DFT results

HSE06 gives BaSrCa₄P₂Sb₂ (I4mm) a calculated electronic band gap of 2.27 eV.
HSE06 gives CaCu2VS4 (I-42m) (at 3 GPa) a largest local spin magnetic moment μ_spin of 1.093 μ_B.
r2SCAN gives Ba₃Sc₂Cu₂O₅S₂ (I4/mmm) (biaxially strained by +1% in the (110) plane) a cell volume per atom of 16.9 Å³ per atom.
SevenNet-l3i5 (machine-learned potential) gives Ta₆MoW₄Ir (Imm2) (remark: without LO-TO splitting) a highest optical phonon frequency at Γ of 188 cm⁻¹.